First-principles data

Within OFR2, Zr2Al4C5 (space group R-3m) is found to have a DOS near EF (about ±0.4 eV) of 0.148 states/eV per atom.

Within DFT-r2SCAN, the Sn2IrRhBa(100) surface (space group I-4m2) (8.9 Å film) is found to have a DOS near EF (about ±0.2 eV) of 0.471 states/eV per atom.

Pb2Ca (space group Pnma) was studied in DFT-PBEsol, where its ΔEf equals -0.4 eV atom⁻¹.

A neutral cadmium monovacancy (VCd) (next to 3 S and 1 Te) in Cd3Mg3STe5 (space group P3m1) (48-atom cell, from the pure elements) was studied in DFT-r2SCAN, where its E_form equals 3.5 eV.

A bismuth dopant on a hafnium site (BiHf) in Ti4HfN5 (space group I4/mmm) (1 in 5) was studied in HISS (remark: doubtful: the cells may differ in a second way, such as a distortion that only some of them made, so their differences needn't come from the stated change), where its DOS near EF (about ±0.4 eV) equals 0.172 states/eV per atom.

A neutral Au vacancy in Ba3Au (space group Cmcm) (24-atom cell, Au-rich) was studied in MS-B86bl (remark: doubtful: it includes the strain energy of another functional's geometry), where its E_form equals 1.6 eV.

InPbCsBr6 (space group P312) was studied in DFT-r2SCAN, where its me* equals 1.06 m_e.

Within HSEsol, the Sc5SiSe4(100) surface (space group I4/m) (12.8 Å film) is found to have a DOS near EF (about ±0.2 eV) of 0.448 states/eV per atom.

Ga3Al2P4Sb (space group Cm) was studied in DFT-PBEsol, where its ΔEf equals -0.4 eV atom⁻¹.

Within DFT-HSE06, the (010) facet of cobaltite (CoAsS) (5.5 Å film) is found to have a computed VBM–CBM gap of 1.3 eV. Experimentally, bulk CoAsS (cobaltite, Pca21) has a band gap of 0.75 eV (298 K).

Within DFT-HSE06, BiLa6Se5 (space group C2/m) is found to have a DOS near EF (about ±0.4 eV) of 0.449 states/eV per atom.

Within r2SCAN+SOC, a neutral aluminum monovacancy (VAl) (next to 2 Al and 8 Mg) in Al3Mg9Ba (space group P-1) (26-atom cell, from the pure elements) (remark: doubtful: it includes the strain energy of another functional's geometry) is found to have an E_form of 0.9 eV.

MoW2Ge2Si4 (space group I4mm) was studied in DFT-PBEsol, where its bulk modulus K equals 214 GPa.

Within PET-OMAD-S (machine-learned potential), ZnAlGa2Sc12 (space group Imm2) is found to have a ΔEf of -0.3 eV atom⁻¹.

Within MACE-MPA-0 (machine-learned potential), Al3CuY2 (space group Cm) is found to have a bulk modulus K of 71 GPa.

Y2H2ClI3 (space group P3m1) was studied in HSE06+D3, where its computed largest spacing between adjacent energy levels near the Fermi level equals 3.973 eV and its computed energy gap between occupied and unoccupied states equals 3.973 eV.